Calculated properties

With HISS, we obtain for orthorhombic Ti2V10CrMo3 in #47 a volume of 14 Å³ per atom. With TM, we obtain for trigonal HfZrTa2Te8 in #164 a density of states within about 0.4 eV of the Fermi level of 0.475 states/eV per atom. Calculations on monoclinic AsTe2 in #12 with rSCAN yield a calculated gap between filled and empty levels of 0.000 eV. Calculations on the (110) orthorhombic Y2Cu2Ga surface in #65 (thickness t = 11.6 Å) with SevenNet-l3i5 (machine-learned potential) yield a surface energy of 1.0 J/m². Calculations on Ba2AgAuAs2 in P-6m2 with optB88-vdW yield a density of states within about 0.4 eV of the Fermi level of 0.113 states/eV per atom. With GGA-PBEsol, we obtain for the (001) monoclinic wolframite-type CuWO4 surface in #13 (thickness t = 7.5 Å) (remark: not the ground state) a surface energy of 0.9 J/m². Calculations on a neutral Mo vacancy (V_{Mo}) (next to 6 Se) in monoclinic WMo3Se7Te in #6 (pure-element reservoirs, 24-atom supercell) with rVV10 yield a defect formation energy of 4.2 eV. Calculations on a neutral Rh-on-Se antisite (Rh_{Se}) in rhombohedral NaRhSe2 in #166 (cell size N_atoms = 28) with vdW-DF2 yield a calculated widest gap near the Fermi level of 0.575 eV and a calculated gap between filled and empty levels of 0.000 eV. With GGA-PBEsol, we obtain for substitutional Mo on the Nb site (Mo_{Nb}) (site 1 of 2) in monoclinic Hf2Nb3C5 in #12 (1 out of 9) a substitution energy of 1.2 eV. With HLE17, we obtain for monoclinic Be8PO7 in #8 (two widely spaced dopants) (remark: doubtful: the run may have ended in a false, metastable or unconverged electronic or spin state) a calculated widest gap near the Fermi level of 3.425 eV and a calculated gap between filled and empty levels of 0.430 eV. Calculations on a neutral Bi vacancy (V_{Bi}) in rhombohedral LiSc2BiO6 in #146 (cell size N_atoms = 40) with HSE06 yield a calculated widest gap near the Fermi level of 1.503 eV, a calculated gap between filled and empty levels of 1.503 eV, a net spin moment of the cell of 5 μB and a largest spin moment on one atom of 0.808 μB. Calculations on a neutral O vacancy (V_{O}) (next to 2 In and 1 W) in tetragonal InGaWO6 in #113 (pure-element reservoirs, 36-atom supercell) with r²SCAN yield a defect formation energy of 4.0 eV. With GGA-PBEsol, we obtain for orthorhombic Hf2VTa6C6 in #71 a density of states within about 0.4 eV of the Fermi level of 0.404 states/eV per atom, a spin polarisation near the Fermi level of -2.37 %, a largest spin moment on one atom of 0.438 μB and an energy of mixing from HfTa2C2 and VTa2C2 in the Immm structure of 38.01 meV/atom. With r²SCAN, we obtain for a neutral As-on-Ga antisite (As_{Ga}) in tetragonal GaAlAsSb in #115 (pure-element reservoirs, 32-atom supercell) a defect formation energy of 1.9 eV. With GGA-PBEsol, we obtain for In substituting for Sn in SrLa2SnO6 in P21/c (1 in 4) a net spin moment of the cell of 1 μB and a largest spin moment on one atom of 0.120 μB. Calculations on the (11-20) rhombohedral MgPbS2 surface in #166 (thickness t = 3.9 Å) with HSE06 yield a calculated band gap of 3.5 eV.